First-principles data

crystal; symmetry; theory; adsorption energy of whole H2O in r2SCAN [eV]
(111)-oriented orthorhombic NiGdC₂ surface; Amm2; DFT (r2SCAN); -0.84